Simulation summary

Task: estimate the hybrid DFT (HSE06) result for Ag2HgSnSTe3 [Cm, monoclinic] (6 GPa).
Answer: calculated smallest valence-to-conduction band gap at the same k-point 1.056 eV

Q: What does hybrid DFT (HSE06) give for Li2AlGaI8 [C2, monoclinic] (uniaxial [001] strain of -0.75%)?
A: The calculated band-gap energy is 3.80 eV.

Q: What does hybrid DFT (HSE06) give for PdTeSe [Pmn21, orthorhombic] (remark: doubtful: it includes the strain energy of another functional's geometry)?
A: The ΔE relative to P3m1 is 40.73 meV per atom.

Q: What does mBEEF give for CsK2Br3 [P-3m1, trigonal]?
A: The effective mass of electrons is 0.43 m0.

Task: estimate the DFT (r2SCAN) result for TiTa2V3N6 [P3m1] (remark: doubtful).
Answer: electron-phonon resistivity at 300 K 47.1 μΩ cm

Task: estimate the hybrid DFT (HSE06) result for CoGe2 (cobalt digermanide) [Cmce, orthorhombic] ((100) in-plane biaxial strain of +3%).
Answer: volume 14.4 A^3/atom

Task: estimate the DFT (r2SCAN) result for Hf2TaTi3N6 [R32, rhombohedral].
Answer: mass density 10.18 g/cm^3, ⟨d_NN⟩ 2.164 Å, a-axis lattice constant 5.227 Å, cell length c 15.84 Å and mean bond length between the Ti site and its 6 nearest neighbours 2.161 Å

Task: estimate the MACE-MPA-0 (machine-learned potential) result for PtCu2 [Fm-3m] (remark: without LO-TO splitting).
Answer: ω_max(Γ) 172 cm⁻¹

Q: What does r2SCAN+D3(BJ) give for TiZrS3Se [Cm, monoclinic] (remark: without LO-TO splitting)?
A: The ω_max(Γ) is 343 cm⁻¹.

Task: estimate the hybrid DFT (HSE06) result for Ta2Nb2Co [I4/mmm, tetragonal].
Answer: volume 16.3 A^3/atom

Q: What does DFT (PBEsol) give for Al5As4Sb [R3m, rhombohedral] (remark: without LO-TO splitting)?
A: The ω_max(Γ) is 379 cm⁻¹.

Task: estimate the DFT (r2SCAN) result for Mg2CdZnO4 [R-3m, rhombohedral].
Answer: volume 10.3 A^3/atom

Task: estimate the MACE-MPA-0 (machine-learned potential) result for MnNiCu [I4mm, tetragonal] (remark: doubtful: the cell is unstable against strain in DFT).
Answer: Hill shear modulus 37.55 GPa, polycrystalline Young's modulus (Hill) 104.0 GPa, elastic tensor component C11 156.8 GPa, elastic tensor component C12 156.4 GPa, elastic tensor component C13 125.4 GPa and elastic tensor component C33 236.4 GPa

Q: What does MGGAC give for BeZn5SSe5 [Pm, monoclinic] (0.5 GPa)?
A: The calculated band-gap energy is 2.97 eV.

Task: estimate the rVV10 result for Pb2CdI6 [P-31m] (-0.75% biaxial strain in the (0001) plane) (remark: without LO-TO splitting).
Answer: ω_max(Γ) 116 cm⁻¹

Q: What does hybrid DFT (HSE06) give for SrPtAuZn [R3m, rhombohedral]?
A: The calculated band-gap energy is 0.00 eV.

Q: What does DFT (PBEsol) give for MoSi2-type Au2Al (+3% biaxial strain in (110), no Poisson relaxation) (remark: without LO-TO splitting)?
A: The ω_max(Γ) is 191 cm⁻¹.

Q: What does hybrid DFT (HSE06) give for MgCdSe2 [R3m, rhombohedral] (-3.6% axial strain along [0001] at fixed cross-section)?
A: The calculated band-gap energy is 2.42 eV.

Q: What does DFT (PBEsol) give for MgScCuSn [F-43m, cubic] (remark: without LO-TO splitting)?
A: The ω_max(Γ) is 231 cm⁻¹.

Q: What does DFT (PBEsol) give for CaGeO [P4/nmm, tetragonal]?
A: The E_form is -1.74 eV per atom.

Task: estimate the MACE-MPA-0 (machine-learned potential) result for Au2ZnSb [R3m, rhombohedral].
Answer: elastic tensor component C44 35.10 GPa and Poisson's ratio (Hill) 0.430

Q: What does optB88-vdW give for Sn3Pb3Si2 [P3m1, trigonal]?
A: The volume is 34.5 A^3/atom.

Q: What does r2SCAN+D3(BJ) give for C2HgN2S2 [C2/m, monoclinic] (0.5 GPa)?
A: The lowest optical-branch frequency at the BZ center (negative for an imaginary mode) is 30.57 cm⁻¹.

Task: estimate the MS0 result for AuNi5Sn2 [I4/mmm, tetragonal] (remark: doubtful: it includes the strain energy of another functional's geometry).
Answer: E_form -0.11 eV per atom

Q: What does MACE-MPA-0 (machine-learned potential) give for BaSrPtGe [R3m]?
A: The Hill shear modulus is 7.71 GPa, the polycrystalline Young's modulus (Hill) is 19.22 GPa, the elastic tensor component C11 is 43.94 GPa, the elastic tensor component C12 is 11.74 GPa, the elastic tensor component C13 is 2.08 GPa and the elastic tensor component C33 is 14.37 GPa.

Task: estimate the MGGAC result for MgPd2Cd3 [P6/mmm].
Answer: density of electronic states g(E) within roughly 0.2 eV on either side of the Fermi level 0.385 states/eV per atom

Task: estimate the DFT (r2SCAN) result for BeO (beryllium oxide) [Pm-3n, cubic].
Answer: Poisson's ratio (Hill) 0.269, longitudinal sound speed in the polycrystalline material 11.09 km/s, transverse acoustic velocity v_T in polycrystalline form 6.235 km/s and Debye characteristic temperature from elastic data 1017 K
In experiments on BeO (P63mc), the Poisson's ratio is 0.25 (ceramic), the longitudinal speed of sound is 12.16 km/s (298 K), the transverse speed of sound is 7280 m/s (porosity 0.006) and the Debye temperature is 1200 K (approximate).

Task: estimate the hybrid DFT (HSE06) result for ReRh2 [Cmcm, orthorhombic] ((010) in-plane biaxial strain of -2%).
Answer: density of electronic states g(E) within roughly 0.2 eV on either side of the Fermi level 0.429 states/eV per atom, strain energy per atom 25.97 meV per atom and mean biaxial stress (tension positive) -15.83 GPa

Q: What does hybrid DFT (HSE06) give for Rb2CaMgF6 [Fm-3m, cubic] (remark: without LO-TO splitting)?
A: The ω_max(Γ) is 466 cm⁻¹.

Task: estimate the PBEsol+D3(BJ) result for w-boron nitride [P63mc, hexagonal] (shear strain of +2.25% between the [11-20] and [1-100] directions).
Answer: lowest optical-branch frequency at the BZ center (negative for an imaginary mode) 468.2 cm⁻¹

Task: estimate the DFT (r2SCAN) result for Ba2SrY4O9 [R3, rhombohedral].
Answer: maximum zone-centre phonon frequency ω_max of the modelled cell 639.4 cm⁻¹ and formation energy referenced to the R3 phases of Sr3Y4O9 and Ba3Y4O9 12.97 meV per atom

Q: What does HISS give for BaRh2Cd [R-3m, rhombohedral]?
A: The calculated band-gap energy is 0.00 eV.